Calculated properties

In in place of Al at the 180° domain wall on (10-10) in wurtzite AlN, the zigzag inversion boundary IDB*, charge 0, one defect per 185 Å² of wall, wall moving held flat by HSE06 on r2SCAN+rVV10 geometries (remark: not checked against measurements) => E_a for the wall step through the defect, easier direction 6.060 eV, barrier to the wall stepping through the defect in the less favorable direction 6.135 eV, largest overall uphill energy for the domain wall to get past the defect, easier of the two directions 6.214 eV, highest overall energy barrier for domain-wall motion past the defect in the harder direction 6.223 eV, pristine-wall migration barrier for the same area of wall 5.947 eV
substitutional Si_Hf defect at the (010) 180° domain wall of Pca2_1 Hf0.5Zr0.5O2, tetragonal distortion pattern retained, polar layers in registry, cations ordered in alternating (001) planes, q = 0, defect at fractional coordinates (0, 0, 0) of the nonpolar parent, 53 Å² of wall per defect, wall migration without O atoms leaving their cation tetrahedra by PBEsol on r2SCAN+rVV10 geometries (remark: not checked against measurements; the defect partly reverses its neighbours) => E_a for the wall step through the defect, easier direction 0.107 eV, barrier to the wall stepping through the defect in the less favorable direction 0.382 eV, largest overall uphill energy for the domain wall to get past the defect, easier of the two directions 1.054 eV, highest overall energy barrier for domain-wall motion past the defect in the harder direction 1.054 eV
tetragonal BaTiO3 with Bi replacing Ba at the 180° domain wall on (100), epitaxially strained to SrTiO3 (a and b fixed), charge state q = +1, defect at fractional coordinates (0, 0, 0) of the non-polar parent cell, one defect per 65 Å² of wall, planar wall motion by r2SCAN on r2SCAN+rVV10 geometries (remark: not checked against measurements; the defect partly reverses its neighbours; uncorrected for its images' field, which can attract the wall) => E_a for the wall step through the defect, easier direction 0.151 eV, barrier to the wall stepping through the defect in the less favorable direction 0.534 eV, largest overall uphill energy for the domain wall to get past the defect, easier of the two directions 0.535 eV, highest overall energy barrier for domain-wall motion past the defect in the harder direction 0.536 eV
C-for-N substitution at the (21-30) 180° domain wall of wurtzite-structure AlN, kinked IDB* (one kink per 2½ cells) advancing by kink motion, +4% biaxial strain in the plane normal to the polar axis, defect charge -1, wall area per defect 83 Å² by r2SCAN on r2SCAN+rVV10 geometries (remark: not checked against measurements; uncorrected for its images' field, which can attract the wall) => E_a for the wall step through the defect, easier direction 0.521 eV, barrier to the wall stepping through the defect in the less favorable direction 0.523 eV, largest overall uphill energy for the domain wall to get past the defect, easier of the two directions 0.734 eV, highest overall energy barrier for domain-wall motion past the defect in the harder direction 0.746 eV
vacancy of Ba paired with a vacancy of O at the 180° domain wall on (100) in tetragonal BaTiO3, a and b lattice-matched to SrTiO3, defect complex of charge 0 at fractional coordinates (0, 0, 0) and (-0.5, -0.5, 0) of the nonpolar parent phase, one per 65 Å² of wall, flat-wall motion imposed by r2SCAN on r2SCAN+rVV10 geometries (remark: not checked against measurements; the defect partly reverses its neighbours) => E_a for the wall step through the defect, easier direction 0.180 eV, barrier to the wall stepping through the defect in the less favorable direction 0.193 eV, largest overall uphill energy for the domain wall to get past the defect, easier of the two directions 0.364 eV, highest overall energy barrier for domain-wall motion past the defect in the harder direction 0.401 eV
Y-for-Al substitution at the (10-10) 180° domain wall of wurtzite-structure AlN, zigzag inversion domain boundary (IDB*), charge state q = 0, one defect per 185 Å² of wall, planar wall motion by PBEsol on r2SCAN+rVV10 geometries (remark: not checked against measurements) => E_a for the wall step through the defect, easier direction 5.496 eV, barrier to the wall stepping through the defect in the less favorable direction 5.671 eV, largest overall uphill energy for the domain wall to get past the defect, easier of the two directions 5.694 eV, highest overall energy barrier for domain-wall motion past the defect in the harder direction 5.694 eV, pristine-wall migration barrier for the same area of wall 5.594 eV
zirconium on the hafnium sublattice at the 90-degree head-to-tail (011) domain wall in Pca21-phase HfO2, b↔c twin (a,c,b), q = 0, defect at (0.5, 0.5, 0) of nonpolar parent cell, DW area 74 Å²/defect, O stays in its cation tetrahedron on DW motion by HSE06 on r2SCAN+rVV10 geometries (remark: not checked against measurements) => E_a for the wall step through the defect, easier direction 0.039 eV, barrier to the wall stepping through the defect in the less favorable direction 0.073 eV, largest overall uphill energy for the domain wall to get past the defect, easier of the two directions 0.099 eV, highest overall energy barrier for domain-wall motion past the defect in the harder direction 0.099 eV, pristine-wall migration barrier for the same area of wall 0.060 eV
Fe in place of Al at the 180° domain wall on (11-20) in wurtzite AlN, the armchair inversion boundary, charge 0, one defect per 107 Å² of wall, wall moving held flat by r2SCAN on r2SCAN+rVV10 geometries (remark: not checked against measurements) => E_a for the wall step through the defect, easier direction 1.970 eV, barrier to the wall stepping through the defect in the less favorable direction 1.970 eV, largest overall uphill energy for the domain wall to get past the defect, easier of the two directions 2.135 eV, highest overall energy barrier for domain-wall motion past the defect in the harder direction 2.135 eV, pristine-wall migration barrier for the same area of wall 2.048 eV
Ta in place of Hf at the 180° domain wall on (010) in polar orthorhombic (Pca21) HfO2, with the tetragonal pattern reversed and the polar layers in register, which is locally Pbca, charge +1, defect at (0, 0, 0) of the non-polar parent's cell, one defect per 53 Å² of wall, wall moving with oxygen crossing the cation plane by HSE06 on r2SCAN+rVV10 geometries (remark: not checked against measurements; uncorrected for its images' field, which can attract the wall) => E_a for the wall step through the defect, easier direction 1.016 eV, barrier to the wall stepping through the defect in the less favorable direction 1.024 eV, largest overall uphill energy for the domain wall to get past the defect, easier of the two directions 1.075 eV, highest overall energy barrier for domain-wall motion past the defect in the harder direction 1.075 eV
Lu-for-Al substitution at the (10-10) 180° domain wall of wurtzite-structure AlN, zigzag inversion domain boundary (IDB*), charge state q = 0, one defect per 93 Å² of wall, planar wall motion by HSE06 on r2SCAN+rVV10 geometries (remark: not checked against measurements) => E_a for the wall step through the defect, easier direction 3.183 eV, barrier to the wall stepping through the defect in the less favorable direction 3.296 eV, largest overall uphill energy for the domain wall to get past the defect, easier of the two directions 3.252 eV, highest overall energy barrier for domain-wall motion past the defect in the harder direction 3.296 eV, pristine-wall migration barrier for the same area of wall 3.071 eV
Al in place of Ti at the 180° domain wall on (100) in tetragonal BaTiO3, with a and b clamped to SrTiO3, charge -1, defect at (0.5, 0.5, 0.5) of the non-polar parent's cell, one defect per 65 Å² of wall, wall moving held flat by r2SCAN+rVV10 (remark: not checked against measurements; uncorrected for its images' field, which can attract the wall) => E_a for the wall step through the defect, easier direction 0.184 eV, barrier to the wall stepping through the defect in the less favorable direction 0.184 eV, largest overall uphill energy for the domain wall to get past the defect, easier of the two directions 0.304 eV, highest overall energy barrier for domain-wall motion past the defect in the harder direction 0.304 eV
Zr-for-Ga substitution at the (10-10) 180° domain wall of wurtzite-structure GaN, zigzag inversion domain boundary (IDB*), charge state q = +1, one defect per 99 Å² of wall, planar wall motion by LDA on r2SCAN+rVV10 geometries (remark: not checked against measurements; uncorrected for its images' field, which can attract the wall) => E_a for the wall step through the defect, easier direction 2.981 eV, barrier to the wall stepping through the defect in the less favorable direction 3.004 eV, largest overall uphill energy for the domain wall to get past the defect, easier of the two directions 3.554 eV, highest overall energy barrier for domain-wall motion past the defect in the harder direction 3.594 eV
a vacancy of O at the 180° domain wall on (010) in polar orthorhombic (Pca21) Hf0.5Zr0.5O2, with the tetragonal pattern reversed and the polar layers in register, which is locally Pbca, cations ordered in planes that alternate along c, charge +1, defect at (0.25, 0.75, 0.25) of the non-polar parent's cell, 3-fold O site, one defect per 53 Å² of wall, wall moving with oxygen crossing the cation plane by LDA on r2SCAN+rVV10 geometries (remark: not checked against measurements; uncorrected for its images' field, which can attract the wall) => E_a for the wall step through the defect, easier direction 0.755 eV, barrier to the wall stepping through the defect in the less favorable direction 0.855 eV, largest overall uphill energy for the domain wall to get past the defect, easier of the two directions 0.888 eV, highest overall energy barrier for domain-wall motion past the defect in the harder direction 0.892 eV
Mg-for-Al substitution at the (21-30) 180° domain wall of wurtzite-structure AlN, an IDB* broken by a kink at every 2.5 cells, which steps forward by shifting these kinks along, carrying one defect of charge -1 on every 123 Å² of wall by HSE06 on r2SCAN+rVV10 geometries (remark: not checked against measurements; uncorrected for its images' field, which can attract the wall) => E_a for the wall step through the defect, easier direction 1.200 eV, barrier to the wall stepping through the defect in the less favorable direction 1.208 eV, largest overall uphill energy for the domain wall to get past the defect, easier of the two directions 1.566 eV, highest overall energy barrier for domain-wall motion past the defect in the harder direction 1.603 eV
Er in place of Li at the 180° domain wall on (11-20) in R3c LiNbO3, the Y wall, charge +2, defect at (0.25, 0.25, 0.25) of the non-polar parent's rhombohedral cell, one defect per 82 Å² of wall by LDA on r2SCAN+rVV10 geometries (remark: not checked against measurements; uncorrected for its images' field, which can attract the wall) => E_a for the wall step through the defect, easier direction 0.086 eV, barrier to the wall stepping through the defect in the less favorable direction 0.124 eV, largest overall uphill energy for the domain wall to get past the defect, easier of the two directions 0.198 eV, highest overall energy barrier for domain-wall motion past the defect in the harder direction 0.202 eV
V_O point defect at the 180° DW on (010) in o-ZrO2 (Pca2_1), locally Pbca wall with tetragonal-mode reversal but no polar-layer shift, moving with O going through the metal plane, one q = +2 defect per 54 Å² of wall, located at (0.25, 0.25, 0.25) in the non-polar parent cell, 4-fold O site by LDA on r2SCAN+rVV10 geometries (remark: not checked against measurements; uncorrected for its images' field, which can attract the wall) => E_a for the wall step through the defect, easier direction 1.044 eV, barrier to the wall stepping through the defect in the less favorable direction 1.164 eV, largest overall uphill energy for the domain wall to get past the defect, easier of the two directions 1.255 eV, highest overall energy barrier for domain-wall motion past the defect in the harder direction 1.257 eV